crystal	symmetry	case	functional	remark	result
(Y, Ta) co-doped BaTiO3 perovskite (1 Y and 1 Ta on Ti sites per 8 f.u.)	-	lowest-energy configuration in the search, zero-stress geometry, symmetry Cm	LDA	not checked against measurements	theoretical Eg 1.96 eV
amorphous Ta2O5 film surface with an areal OH density of 4.7/nm²	-	reaction [C2H5O]* + Ru(tmm)(CO)3 → [C2H5O]Ru(tmm)(CO)2* + CO (Ru(tmm)(CO)3 = tricarbonyl(trimethylenemethane)ruthenium) at a full inhibitor layer of ethanol (bound by EtOH + OH* → C2H5O* + H2O; 4.7 per nm²), less one molecule per cell,, 1.27 nm² supercell	rev-vdW-DF2//r²SCAN+rVV10	not checked against measurements; an unconfirmed saddle; one patch of a glass that a learned potential made; the slab has a lower form	saddle-point energy relative to the isolated reactants 1.40 eV; activation energy from the adsorbed state 1.94 eV
Ru cluster with 4 atoms on Ir(111)	-	lowest-energy 3D or upright configuration	r²SCAN+rVV10	-	shortest Ru-Ru distance in the cluster 2.37 Å; shortest distance to a surface Ir atom 2.53 Å; cluster charge by Bader (QTAIM) partitioning 0.64 e; cluster-projected net spin moment, Hirshfeld scheme 2.9 μ_B; metal–support adhesion energy of the whole cluster, with the free cluster held in its adsorbed shape (positive if bound) 10.58 eV
β-Ga2O3	C2/m, No. 12	oxygen self-interstitial, charge -1, spin 1/2, about Ci symmetry, nucleus: Ga with 6 O at 1.87 to 2.11 Å, 3.43 Å from the atom with the most spin, mean of 2 alike	PBEsol on HSE06 geometries	this charge is never the stable one	CQ(⁶⁹Ga) -19.8 MHz; N↑ − N↓ in the atom's Voronoi cell 0.000 electrons